When a pair of neutral P and W atoms in vacuum (classical trajectories on the repulsive branch of the lowest potential curve found, at the stated c.m. energy) is calculated with scalar-relativistic r2SCAN (remark: not checked against measurements), the σMT(E = 100 eV) is 3.99 Å², the σMT(E = 300 eV) is 2.47 Å², the σMT(E = 1000 eV) is 1.29 Å² and the σMT(E = 3000 eV) is 0.661 Å². When an isolated pair of neutral Li and Na atoms (lowest electronic state found, classical scattering by the repulsive part of the potential, by centre-of-mass energy) is calculated with scalar-relativistic PBE0 (remark: not checked against measurements), the σMT(E = 100 eV) is 1.23 Å², the σMT(E = 300 eV) is 0.534 Å², the σMT(E = 1000 eV) is 0.167 Å² and the σMT(E = 3000 eV) is 0.0506 Å². When a pair of neutral Cs and Hf atoms in vacuum (classical trajectories on the repulsive branch of the lowest potential curve found, at the stated c.m. energy) is calculated with scalar-relativistic PBE0 (remark: not checked against measurements), the σMT(E = 100 eV) is 5.99 Å², the σMT(E = 300 eV) is 3.77 Å², the σMT(E = 1000 eV) is 2.12 Å² and the σMT(E = 3000 eV) is 1.19 Å². We ran scalar-relativistic CCSD(T) on a pair of neutral K and Os atoms in vacuum (classical trajectories on the repulsive branch of the lowest potential curve found, at the stated c.m. energy) (remark: not checked against measurements) and found that its σMT(E = 100 eV) is 4.20 Å², its σMT(E = 300 eV) is 2.64 Å² and its σMT(E = 1000 eV) is 1.46 Å². We ran scalar-relativistic LDA on an isolated pair of neutral Be and Al atoms (lowest electronic state found, classical scattering by the repulsive part of the potential, by centre-of-mass energy) (remark: not checked against measurements) and found that its σMT(E = 100 eV) is 1.53 Å², its σMT(E = 300 eV) is 0.727 Å², its σMT(E = 1000 eV) is 0.265 Å² and its σMT(E = 3000 eV) is 0.0830 Å². We ran scalar-relativistic CCSD(T) on a pair of neutral As and Au atoms in vacuum (classical trajectories on the repulsive branch of the lowest potential curve found, at the stated c.m. energy) (remark: not checked against measurements) and found that its σMT(E = 100 eV) is 4.81 Å², its σMT(E = 300 eV) is 3.18 Å², its σMT(E = 1000 eV) is 1.80 Å² and its σMT(E = 3000 eV) is 0.994 Å². When an isolated pair of neutral Li and B atoms (lowest electronic state found, classical scattering by the repulsive part of the potential, by centre-of-mass energy) is calculated with scalar-relativistic ωB97M-V (remark: not checked against measurements), the σMT(E = 100 eV) is 0.727 Å², the σMT(E = 300 eV) is 0.302 Å², the σMT(E = 1000 eV) is 0.0865 Å² and the σMT(E = 3000 eV) is 0.0208 Å². When an isolated pair of neutral H and La atoms (lowest electronic state found, classical scattering by the repulsive part of the potential, by centre-of-mass energy) is calculated with scalar-relativistic LDA (remark: not checked against measurements), the σMT(E = 100 eV) is 1.34 Å², the σMT(E = 300 eV) is 0.613 Å², the σMT(E = 1000 eV) is 0.223 Å² and the σMT(E = 3000 eV) is 0.0737 Å².